With r²SCAN, we obtain for FeAg₂Cu [P4/mmm] (remark: without LO-TO splitting) an ω_max(Γ) of 212 cm⁻¹.
With GGA-PBEsol, we obtain for In₂Al₂N₃P [P3m1] (remark: without LO-TO splitting) an ω_max(Γ) of 724 cm⁻¹.
With PET-MAD-S 1.6+D3(BJ) (machine-learned potential), we obtain for Zn₂GeSeS₃ [Cm] (remark: without LO-TO splitting) an ω_max(Γ) of 374 cm⁻¹.
With SevenNet-l3i5 (machine-learned potential), we obtain for Hg₃PtSn₈ [Pm3̄m] (remark: without LO-TO splitting) an ω_max(Γ) of 147 cm⁻¹.
Calculations on ordered Si₀.₁₂₅Ge₀.₈₇₅ [P4̄m2] (at 2 GPa) with GGA-PBEsol (remark: without LO-TO splitting) yield an ω_max(Γ) of 402 cm⁻¹.
With GGA-PBEsol, we obtain for Sr3PbO4 [Amm2] (+4.5% biaxial strain in the (100) plane, other dimensions held) (remark: without LO-TO splitting) an ω_max(Γ) of 277 cm⁻¹.
With GGA-PBEsol, we obtain for cotunnite-type MgH₂ (remark: without LO-TO splitting) an ω_max(Γ) of 1240 cm⁻¹.
Calculations on Cd4Hg2Se4TeS [Cm] with GGA-PBEsol (remark: without LO-TO splitting) yield an ω_max(Γ) of 254 cm⁻¹.
Calculations on Cd₂Pb₂ZnSe₅ [R3m] (on the lattice of Cd2Hg2ZnSe5) with GGA-PBEsol (remark: without LO-TO splitting) yield an ω_max(Γ) of 241 cm⁻¹.
With HSE, we obtain for LaPdSi [P6̄m2] (+2.4% uniaxial strain along [1-100], other dimensions held) (remark: without LO-TO splitting) an ω_max(Γ) of 279 cm⁻¹.
With GGA-PBEsol, we obtain for Be₂CuInTe₄ [I4̄2m] (remark: without LO-TO splitting) an ω_max(Γ) of 457 cm⁻¹.
Calculations on Pt₅Au [P4/mmm] (+2.4% biaxial strain in the (001) plane) with LDA (remark: without LO-TO splitting) yield an ω_max(Γ) of 199 cm⁻¹.
Calculations on TiMnTe₄ [P3̄m1] (at 2 GPa) with rVV10 (remark: without LO-TO splitting) yield an ω_max(Γ) of 272 cm⁻¹.
With r²SCAN, we obtain for SnGeSi [P3m1] (+1% biaxial strain in the (0001) plane) (remark: without LO-TO splitting) an ω_max(Γ) of 452 cm⁻¹.
Calculations on Pd₅Ag [P4/mmm] with HSE (remark: without LO-TO splitting) yield an ω_max(Γ) of 203 cm⁻¹.
With r²SCAN, we obtain for BaCo₂Ge₂ [I4/mmm] (on the lattice of CaCo2Ge2) (remark: without LO-TO splitting) an ω_max(Γ) of 343 cm⁻¹.
Calculations on Pb₃CdSn₂S₆ [C2/m] with GGA-PBEsol (remark: without LO-TO splitting) yield an ω_max(Γ) of 242 cm⁻¹.
Calculations on ordered Sc₀.₅Ga₀.₅N [P2/m] with PET-OMAD-S (machine-learned potential) (remark: without LO-TO splitting) yield an ω_max(Γ) of 690 cm⁻¹.
Calculations on Nb₃TiC₂Sn₂ [P3m1] with PET-OMAD-S (machine-learned potential) (remark: without LO-TO splitting) yield an ω_max(Γ) of 631 cm⁻¹.
Calculations on MgCu₄In [F4̄3m] with WC (remark: without LO-TO splitting) yield an ω_max(Γ) of 336 cm⁻¹.
Calculations on LaBN₂ [R3̄m] with r²SCAN (remark: without LO-TO splitting) yield an ω_max(Γ) of 1701 cm⁻¹.
With GGA-PBEsol, we obtain for ZnPtAl₅ [P4/mmm] (remark: without LO-TO splitting) an ω_max(Γ) of 310 cm⁻¹.
Calculations on CoAg5 [P4/mmm] with r²SCAN (remark: without LO-TO splitting) yield an ω_max(Γ) of 199 cm⁻¹.
Calculations on Ti2GeC [R3m] with MACE-MPA-0 (machine-learned potential) (remark: without LO-TO splitting) yield an ω_max(Γ) of 579 cm⁻¹.